First-principles data

crystal	space group	case	functional	remark	result
ordered CdSe₀.₇₅Te₀.₂₅	#25	using the Hg₄Se₃Te cell parameters	Stillinger-Weber (force field)	-	GH 27.19 GPa; E_Hill 68.80 GPa; Poisson's ratio (Voigt–Reuss–Hill average) 0.265; polycrystalline longitudinal sound velocity 3.850 km s⁻¹; S-wave velocity of the polycrystalline material 2.177 km s⁻¹; Debye temperature derived from elastic moduli 233.4 K
NbTaK₂O₆	#160	pressurized to 4 GPa	r²SCAN+rVV10	-	CBM effective mass 0.48 m0
Nb₂VTaO₁₀	#1	biaxially strained by -3% in the (010) plane	MACE-MPA-0 (machine-learned potential)	-	mean atomic volume 13.7 Å3/atom
Hg₃Pb₂SeTe₄	#44	strained +1.2% in shear between [001] and [100]	HSE06	-	theoretical band-gap energy 0.92 eV
ScInO₃	#161	-	MACE-MPA-0 (machine-learned potential)	-	elastic stiffness coefficient c44 70.87 GPa
SnGe2S2O4	P1	-	r2SCAN	-	theoretical band-gap energy 2.23 eV
NbScMg₂O₆	#123	-	r2SCAN	-	E_form -2.67 eV/atom
FeZnAsCl	Cm	+2.4% biaxial strain in the (001) plane	PBE+D3(BJ)	-	longest center-to-vertex distance in the Cl coordination polyhedron 2.756 angstrom; relative change in the (001) interplanar spacing -3.860 %
ordered Mg₀.₂₅Zn₀.₇₅O	#160	uniaxially strained by -2% along [11̄00]	MACE-MPA-0+D3(BJ) (machine-learned potential)	-	strain energy 1.692 meV atom⁻¹; σ (uniaxial, tension positive) -2.120 GPa
WSnTe4	P3m1	-	rSCAN	-	theoretical band-gap energy 0.00 eV
Al₈Fe₄Th	#139	-	r2SCAN	doubtful: it includes the strain energy of another functional's geometry	E_form -0.34 eV/atom
BiSbTe3	-	sheet, -1.5% biaxial strain in its plane	PBE+D3(BJ)	-	CBM effective mass 0.10 m0
SnSiO4	P-421m	-	PBEsol	-	E_form -2.15 eV/atom
CaPb₂I₆	#156	biaxially strained by -0.75% in the (0001) plane	PET-OMat-S+D3(BJ) (machine-learned potential)	-	mean atomic volume 40.7 Å3/atom
Nb2S5	Pbam	-	LDA	-	theoretical band-gap energy 0.40 eV
ReTiS₄	-	sheet	PBEsol	-	density of states within about 0.2 eV of the Fermi energy 0.325 states/eV per atom